Task: estimate the TASK result for Pt3HfS8 (C2/m, #12) (remark: doubtful: differences from other cells or methods may come from unequal k-meshes, smearings or other settings).
Answer: harmonic mean of the directional hole effective masses 1.675 m0

Task: estimate the optB88-vdW result for HgAu2O4 (I4_1/a, #88).
Answer: harmonic mean of the directional hole effective masses 2.500 m0

Q: What does DFT (r2SCAN) give for NbBa2Li3N4 (C2/c, #15)?
A: The harmonic mean of the directional hole effective masses is 1.876 m0.

Q: What does SCAN+rVV10 give for HgAl2SnO6 (R-3)?
A: The harmonic mean of the directional hole effective masses is 2.272 m0.

Task: estimate the rVV10 result for a sheet of Te2Se (R3m) (1 layer).
Answer: harmonic mean of the directional hole effective masses 0.798 m0

Task: estimate the SOGGA result for Bi2Cu2O2SSe (P4mm, #99).
Answer: harmonic mean of the directional hole effective masses 0.562 m0

Q: What does r²SCAN+D3(BJ) give for a sheet of ZrTeSe4 (C2/m) (2 layers)?
A: The harmonic mean of the directional hole effective masses is 0.225 m0.

Task: estimate the DFT (PBEsol) result for FeKCl4 (P2_1/c, #14).
Answer: harmonic mean of the directional hole effective masses 2.120 m0 and largest atomic spin magnetic moment 3.690 μ_B

Q: What does DFT (PBEsol) give for Al5PAsSb3 (Imm2, #44)?
A: The harmonic mean of the directional hole effective masses is 0.216 m0, the Hill shear modulus is 32.77 GPa, the modulus of elasticity (Hill average) is 83.65 GPa, the ν_H is 0.276 and the Vickers hardness predicted by an empirical model is 4.949 GPa.

Q: What does r²SCAN+SOC give for SnCd2Cs2Te4 (C2/m, #12)?
A: The harmonic mean of the directional hole effective masses is 0.895 m0.

Task: estimate the HSEsol result for LaHS2 (P21/m) (remark: doubtful).
Answer: harmonic mean of the directional hole effective masses 0.650 m0

Task: estimate the revTPSS result for HfCs2Cl4Br2 (C2/m, #12) (remark: doubtful).
Answer: harmonic mean of the directional hole effective masses 3.252 m0

Task: estimate the DFT (r2SCAN) result for Be4Cd2Se5S (P1, #1).
Answer: harmonic mean of the directional hole effective masses 0.448 m0 and mixing enthalpy with respect to Cc CdBe2S3 and Cc CdBe2Se3 4.628 meV/atom

Q: What does r²SCAN+rVV10 give for a freestanding sheet of ZrSe2 (P6_3mc, #186) (1-layer)?
A: The harmonic mean of the directional hole effective masses is 0.199 m0.

Q: What does TASK give for Cu2SiSeTe2 (Cmc2_1, #36)?
A: The harmonic mean of the directional hole effective masses is 0.544 m0.

Task: estimate the MS1 result for Cd4SeSTe2 (Pm).
Answer: harmonic mean of the directional hole effective masses 0.202 m0